Task: estimate the optB88-vdW//rev-vdW-DF2 result for the reaction SiH3Cl* → SiH2Cl* + H* on Si-terminated tetragonal WSi2(112) precovered with 4.0 N(CH3)2 per nm² (1.24 nm² cell) (remark: the same calculation in rev-vdW-DF2 missed its lab check on clean surfaces' barriers; the clean surface's value is doubtful; it binds differently on the clean surface).
Answer: ETS(covered) − ETS(clean), both relative to the gas phase 0.39 eV

Task: estimate the DFT-r2SCAN result for substitutional Au on the Sn site in rutile tin(IV) oxide (total magnetic moment 1 μB for q = 0 and 2 μB for q = -1) (remark: the spin is unsure; one charge would lose its carrier to a band; such energies were too low in their lab check).
Answer: vertical defect-to-conduction-band transition energy, initial charge -1 0.82 eV and vertical transition energy for radiative hole capture, initial charge state -1 0.96 eV

Q: What does DFT-PBEsol give for F diffusion along the coincidence interface of W(001) with TiN(001) (8:9 lattice match, 45° rotation, strains of -0.2% and -0.2% in TiN) (remark: the same calculation in r2SCAN missed its lab check; an idealized interface)?
A: The Arrhenius activation energy for diffusion along [010], including any point-defect formation term is 2.11 eV, the Arrhenius activation energy for diffusion along [-100], including any point-defect formation term is 2.11 eV, the activation energy difference relative to bulk diffusion, along the easiest direction is 1.06 eV and the segregation-corrected activation energy difference, Qgb + E_seg − Q_bulk (easiest direction) is -3.82 eV.

Task: estimate the binary-encounter-Bethe (BEB) theory on G0W0 levels//ωB97X-D3(BJ) result for gaseous B(NH2)3 (name: triaminoborane) (remark: not checked against measurements).
Answer: energy of the electron-impact ionisation cross-section maximum 76 eV

Q: What does rev-vdW-DF2 give for the reaction (Cp)* → cyclo[CCHCHCHCH]* + H* on Si-terminated MnP-type RhSi(011) (axes b < a < c) precovered with 12.6 Si per nm² (in-plane cell area 1.58 nm²) (remark: this method missed its lab check on clean surfaces' barriers; the surface itself rearranges; the barrier may be too high, as the path starts above the reactants' lowest state; the search may have missed a lower arrangement of the layer)?
A: The forward activation barrier from the adsorbed reactant is 1.25 eV and the reverse reaction barrier with respect to separately adsorbed products is 1.34 eV.

Q: What does r2SCAN+rVV10 on rev-vdW-DF2 geometries give for an ordered monolayer of the phosphonic acid C12H27O3P (R-PO(OH)2 → RPO3* + H2, R = dodecyl) on clean Ni(111) single-crystal surface (remark: this kind of calculation missed its lab check)?
A: The optimal packing density among 3.21, 3.85 and 4.81 (lowest energy per molecule) is 4.81 molecules/nm².

Q: What does r2SCAN on HSE06 geometries give for the complex formed by substitutional Ca on the Ga site and substitutional Zn on the Ga site in monoclinic gallium sesquioxide (charge -1, spin 1/2, on the Ga site with 4 O at a mean 1.84 Å and the Ga site with 6 O at a mean 2.00 Å, about C1 symmetry, nucleus: O with 1 Ga at 1.86 Å, 1 Zn at 1.97 Å and 1 Ca at 2.24 Å, with the most spin)?
A: The quadrupolar coupling constant χ of oxygen-17 is -10.7 MHz and the spin-up minus spin-down electron count in the atom's Voronoi cell is 0.706 electrons.

Task: estimate the RPBE//r2SCAN+rVV10 result for the reaction Al(CH3)3(g) + NH2* → NH(Al(CH3)2)* + CH4(g) (exchange with a surface group; the two bonds swap partners) at a surface Al atom on otherwise H-covered AlN(0001) (H on three top atoms in four, a neighbouring Al bears H, 1.00 nm² cell) (remark: not checked against measurements; the surface rearranged as it relaxed).
Answer: reactant adsorption energy (negative if bound) -0.65 eV